formula	symmetry	theory	remark	highest zone-center phonon frequency [cm⁻¹]
TaRhCo₂	P4/mmm, No. 123	LDA	without LO-TO splitting	264